First-principles data

Cd3PbSe4 (Pm-3m), on the lattice of BaCd3Se4 by DFT-PBE → mean distance to the nearest neighbour 3.033 Å, mean distance from the Pb site to its 6 nearest neighbours 3.033 Å
gallium carbide Ga₄C₃ (R3̄m, #166) by DFT-PBE → theoretical smallest direct gap 1.225 eV
SrPb₃ intermetallic (Pm3̄m, #221), under biaxial strain of -2% in the (001) plane by DFT-PBEsol (remark: doubtful) → density of states within about 0.2 eV of the Fermi level 0.418 states/eV per atom, mean Fermi velocity 4.902 10⁵ m/s, energy relative to the unstrained cell 4.498 meV/atom
copper bismuth chloride CuBiCl₄ (C2/m, #12) by PBE+D3(BJ) → theoretical smallest direct gap 0.671 eV